compound & symmetry & system & functional & remark & result \\
\hline
KTl2InBr4 & P2/m & -0.8% biaxial strain in the (100) plane & PET-OMat-S (machine-learned potential) & - & strain energy Es 0.252 meV atom⁻¹; average in-plane normal stress (+ tensile, − compressive) -0.136 GPa \\
KAsF6 & R-3 & +3% uniaxial strain along [0001] & PBEsol & - & strain energy Es 0.984 meV atom⁻¹; applied uniaxial stress (σ > 0 for tension) 0.662 GPa \\
orthorhombic ZnGeN2 & - & +2% axial strain in the [100] direction & PET-MAD-S 1.6 (machine-learned potential) & - & strain energy Es 3.831 meV atom⁻¹; applied uniaxial stress (σ > 0 for tension) 5.444 GPa \\
Hg2Mg2Se3Te & P-4m2 & (100) biaxial strain, ε = -1.6% & PET-MAD-S 1.6 (machine-learned potential) & - & strain energy Es 3.112 meV atom⁻¹; average in-plane normal stress (+ tensile, − compressive) -1.048 GPa \\
KRbIn2As2O & Cm & applied [010]–[100] shear of +0.75% & r2SCAN+rVV10 & - & strain energy Es 0.097 meV atom⁻¹; σ_shear 0.159 GPa \\
AlGa2P2Sb & Cm & (100) biaxial strain, ε = -1% & PBEsol & - & strain energy Es 2.237 meV atom⁻¹; average in-plane normal stress (+ tensile, − compressive) -1.575 GPa \\
InGa5As3Sb3 & P3m1 & (0001) biaxial strain, ε = +0.8% & PBEsol & - & strain energy Es 1.312 meV atom⁻¹; average in-plane normal stress (+ tensile, − compressive) 0.975 GPa \\
Mg3ZnSi2O8 & Cm & +1% axial strain in the [001] direction & MACE-MPA-0 (machine-learned potential) & - & strain energy Es 0.775 meV atom⁻¹; applied uniaxial stress (σ > 0 for tension) 2.716 GPa \\
La2PtPdP2 & P-6m2 & (0001) biaxial strain, ε = +1% & PET-OMat-S (machine-learned potential) & - & strain energy Es 2.681 meV atom⁻¹; average in-plane normal stress (+ tensile, − compressive) 2.019 GPa \\
Ti3Co2Cu & P4/mmm & +3% biaxial strain in the (001) plane, other dimensions held & EAM (force field) & - & strain energy Es 18.69 meV atom⁻¹; average in-plane normal stress (+ tensile, − compressive) 6.539 GPa \\
Al & Fm-3m & -3.6% uniaxial strain along [111], other dimensions held & WC & doubtful: the k-mesh, or the interpolation on it, may be too coarse & strain energy Es 11.88 meV atom⁻¹; applied uniaxial stress (σ > 0 for tension) -7.277 GPa \\
LiSb3O4Cl2 & Amm2 & +3% biaxial strain parallel to (100), zero out-of-plane strain & PBEsol & - & strain energy Es 11.48 meV atom⁻¹; average in-plane normal stress (+ tensile, − compressive) 3.427 GPa \\
Ca3Sn2PbTe6 & C2/m & +1% biaxial strain parallel to (001), zero out-of-plane strain & r2SCAN & - & strain energy Es 2.138 meV atom⁻¹; average in-plane normal stress (+ tensile, − compressive) 1.002 GPa \\
Cd2Zn3Te5 & I-4m2 & applied [100]–[001] shear of +3.6% & AM05 & - & strain energy Es 3.028 meV atom⁻¹; σ_shear 0.835 GPa \\
Hg5Se2Te3 & R3m & +1.5% axial strain in the [1-100] direction & LDA & - & strain energy Es 0.773 meV atom⁻¹; applied uniaxial stress (σ > 0 for tension) 0.575 GPa \\
anatase TiO2 & - & (100) biaxial strain, ε = -2% & rigid-ion Morse (force field) & - & strain energy Es 9.387 meV atom⁻¹; average in-plane normal stress (+ tensile, − compressive) -6.929 GPa \\
CsK4CuO2Se & P4/mmm & -1.5% axial strain in the [001] direction & MACE-MPA-0 (machine-learned potential) & - & strain energy Es 1.165 meV atom⁻¹; applied uniaxial stress (σ > 0 for tension) -0.869 GPa \\
AgBiF4 & I41/amd & +0.8% biaxial strain in the (001) plane & r2SCAN+SOC & - & strain energy Es 0.712 meV atom⁻¹; average in-plane normal stress (+ tensile, − compressive) 0.933 GPa \\
GaBNAs & P-6m2 & -1% biaxial strain in the (0001) plane & r2SCAN+D3(BJ) & - & strain energy Es 5.941 meV atom⁻¹; average in-plane normal stress (+ tensile, − compressive) -5.821 GPa \\
tungstenite (WS2) & P63/mmc & (0001) biaxial strain, ε = -0.75% & GFN1-xTB (tight binding) & doubtful: it relaxed to a cell whose proportions differ from the given one's by over 8% & strain energy Es 1.461 meV atom⁻¹; average in-plane normal stress (+ tensile, − compressive) -1.844 GPa \\
TiSiC2 & P-4m2 & +2.4% axial strain along [100] at fixed cross-section & SCAN & - & strain energy Es 7.161 meV atom⁻¹; applied uniaxial stress (σ > 0 for tension) 8.286 GPa \\
Ba2OTe & P4/nmm & +4.5% shear strain between [001] and [100] & PBEsol & - & strain energy Es 2.034 meV atom⁻¹; σ_shear 0.470 GPa \\
CaYIr4 & F-43m & (001) biaxial strain, ε = +2% & PET-OMat-S (machine-learned potential) & - & strain energy Es 10.48 meV atom⁻¹; average in-plane normal stress (+ tensile, − compressive) 4.476 GPa \\
hcp Au & P63/mmc & +1% axial strain along [11-20] at fixed cross-section & SevenNet-0 (machine-learned potential) & - & strain energy Es 0.811 meV atom⁻¹; applied uniaxial stress (σ > 0 for tension) 1.404 GPa \\